Calculated properties

Formula & Case & Theory & CBM depth below vacuum [eV] \\
\hline
Mo1 S2 & V_Mo⁰ defect in a sheet, +1.5% in-plane biaxial strain, 36-atom supercell & LDA & 5.79 \\